According to DFT (r2SCAN), CuCoSe6 (space group P-1) has an ε2 at 0.5 eV excluding the intraband (Drude) term of 23, an ε2 at 0.75 eV excluding the intraband (Drude) term of 15, an ε2 at 1 eV excluding the intraband (Drude) term of 14, an ε2 at 1.25 eV excluding the intraband (Drude) term of 16, an ε2 at 1.5 eV excluding the intraband (Drude) term of 11 and an ε2 at 2 eV excluding the intraband (Drude) term of 14.

According to DFT (r2SCAN), V2WMo2 (space group C2/m, No. 12) has a reflectivity at 450 nm of 58 %, a reflectivity at 550 nm of 58 %, a reflectivity at 633 nm of 60 % and a reflectivity at 650 nm of 60 %.

According to r²SCAN shifted to the HSE06 gap, Gd3Si2O6Cl5 (space group C2/m, No. 12) has a n(589 nm) at 7° from the a axis of 1.69, a n(589 nm) nearly ⊥ ab of 1.70 and a refractive index at 589 nm for light polarized along b of 1.74.

At the DFT (r2SCAN) level, YIn2IO8 (space group Cmmm) shows a heat of formation of -1.66 eV per atom.